strained cells' stresses (r²SCAN) run on tetragonal MgSb₂ (I4₁22) finished: P-wave modulus M as provided to AMSET = 52 GPa
DFT-r2SCAN run on CsGaS₂-mC16 (C2/c), temperature: 600, carriers: electrons, doping: 19 finished: P-wave modulus M as provided to AMSET = 27 GPa
strained cells' stresses (r²SCAN+rVV10) run on tetragonal ordered Mg₀.₂₅Cd₀.₂₅Zn₀.₅Te (I4̄2m) finished: P-wave modulus M as provided to AMSET = 69 GPa
strained cells' stresses (r²SCAN) run on BaHfN2 (P4/nmm) finished: P-wave modulus M as provided to AMSET = 172 GPa
strained cells' stresses (r²SCAN) run on orthorhombic Na₃AlP₂ (Ibam) finished: P-wave modulus M as provided to AMSET = 53 GPa
strained cells' stresses (r²SCAN) run on orthorhombic BiCd₂O₂(AsO₄) (Cmc2₁) finished: P-wave modulus M as provided to AMSET = 104 GPa
strained cells' stresses (r²SCAN) run on CuBeGaSe3 (Cm) finished: P-wave modulus M as provided to AMSET = 123 GPa
strained cells' stresses (r²SCAN+rVV10) run on monoclinic Ga₂Te₂Se (Cc), temperature: 600, bands: hse06, carriers: electrons, doping: 19 finished: P-wave modulus M as provided to AMSET = 57 GPa
strained cells' stresses (r²SCAN+rVV10) run on tetragonal ordered BeTe₀.₆Se₀.₄ (I4̄m2) finished: P-wave modulus M as provided to AMSET = 131 GPa
strained cells' stresses (r²SCAN) run on zinc-blende magnesium telluride, temperature: 600, bands: hse06, carriers: electrons, doping: 19 finished: P-wave modulus M as provided to AMSET = 61 GPa
strained cells' stresses (r²SCAN+rVV10) run on tetragonal CaSnF₄ (P4/mmm) finished: P-wave modulus M as provided to AMSET = 128 GPa
strained cells' stresses (r²SCAN) run on stannite silver zinc tin sulfide finished: P-wave modulus M as provided to AMSET = 86 GPa
strained cells' stresses (r²SCAN) run on tetragonal Na₂TiGeO₅ (P4/nmm) finished: P-wave modulus M as provided to AMSET = 158 GPa
strained cells' stresses (r²SCAN+rVV10) run on tetragonal K₂MgSnTe₄ (I4̄2m) finished: P-wave modulus M as provided to AMSET = 39 GPa
strained cells' stresses (r²SCAN) run on orthorhombic distrontium silicide finished: P-wave modulus M as provided to AMSET = 56 GPa
strained cells' stresses (r²SCAN+rVV10) run on cubic ordered In₀.₈₇₅Ga₀.₁₂₅P (F4̄3m) finished: P-wave modulus M as provided to AMSET = 120 GPa
strained cells' stresses (r²SCAN) run on tetragonal ordered ZnTe₀.₅S₀.₅ (I4̄2d), temperature: 600, bands: hse06, carriers: holes, doping: 19 finished: P-wave modulus M as provided to AMSET = 102 GPa
strained cells' stresses (r²SCAN+rVV10) run on BeCdGe2P4 (I-4) finished: P-wave modulus M as provided to AMSET = 152 GPa
strained cells' stresses (r²SCAN+rVV10) run on monoclinic OsSbTe (P2₁/c), temperature: 300, bands: hse06, carriers: electrons, doping: 19 finished: P-wave modulus M as provided to AMSET = 260 GPa
strained cells' stresses (r²SCAN+rVV10) run on tetragonal Ag₂GaBS₄ (I4̄) finished: P-wave modulus M as provided to AMSET = 107 GPa
strained cells' stresses (r²SCAN) run on orthorhombic MgSn₂O₃ (Pnma) finished: P-wave modulus M as provided to AMSET = 98 GPa
strained cells' stresses (r²SCAN+rVV10) run on monoclinic TlTeI₃ (P2₁/c), temperature: 900, bands: hse06, carriers: holes, doping: 19 finished: P-wave modulus M as provided to AMSET = 22 GPa
strained cells' stresses (r²SCAN+rVV10) run on orthorhombic ordered Mg₀.₇₅Zn₀.₂₅Se (Pmn2₁), temperature: 900, bands: hse06, carriers: holes, doping: 19 finished: P-wave modulus M as provided to AMSET = 79 GPa
strained cells' stresses (r²SCAN+D4) run on orthorhombic AuSbSe (Pca2₁) finished: P-wave modulus M as provided to AMSET = 55 GPa